Ti2S3 (P-31c), neutral vacant Ti site (site 1 of 3), 40-atom simulation cell, Ti-rich chemical potentials
functional: r²SCAN+D3(BJ)
energy of formation: 3.77 eV

MgCd2ZnS4 (R3m), neutral Zn-on-Mg antisite, 32-atom cell, from the pure elements
functional: DFT-PBEsol
energy of formation: 1.26 eV

ScHfZr6 (P-6m2), neutral Zr vacancy (site 2 of 2), 24-atom cell, from the pure elements
functional: DFT-HSE06
remark: doubtful: it includes the strain energy of another functional's geometry
energy of formation: 2.75 eV

Sc2InN3 (P2/m), neutral In-on-Sc antisite defect (site 1 of 3), 24-atom simulation cell, with respect to the elemental phases
functional: MACE-MPA-0 (machine-learned potential)
energy of formation: 4.56 eV

Y8GaAl2 (P-1), neutral Ga interstitial, 33-atom cell, from the pure elements
functional: DFT-r2SCAN
energy of formation: -0.68 eV

RuRhAl12 (Amm2), neutral Rh self-interstitial, 28-atom simulation cell, with respect to the elemental phases
functional: DFT-HSE06
remark: doubtful: it includes the strain energy of another functional's geometry
energy of formation: -1.36 eV

LiSn2BiSe4 (P2/m), neutral Bi-on-Li antisite defect, 32-atom simulation cell, with respect to the elemental phases
functional: DFT-HSE06
remark: doubtful: it includes the strain energy of another functional's geometry
energy of formation: 2.42 eV

Ge4HfSnO8 (P2/m), neutral Ge vacancy (site 1 of 2), 42-atom cell, from the pure elements
functional: DFT-PBEsol
energy of formation: 1.89 eV

AlPSiS, neutral S-on-P antisite defect in a sheet, 48-atom simulation cell, with respect to the elemental phases
functional: PET-OMat-S (machine-learned potential)
energy of formation: -0.19 eV

Ti5Pt4NiGe5 (Cm), neutral vacant Ge site (site 2 of 5), 45-atom simulation cell, with respect to the elemental phases
functional: AM05
remark: doubtful: it includes the strain energy of another functional's geometry
energy of formation: 4.32 eV

W2Mo5 (I4/mmm), neutral W-on-Mo antisite defect (next to 8 W), 35-atom simulation cell, W-rich chemical potentials
functional: DFT-HSE06
remark: doubtful: it includes the strain energy of another functional's geometry
energy of formation: 0.04 eV

In4GaAs4Sb (Imm2), neutral vacant As site (site 2 of 4), 30-atom simulation cell, with respect to the elemental phases
functional: PET-OMat-S+D3(BJ) (machine-learned potential)
energy of formation: 2.13 eV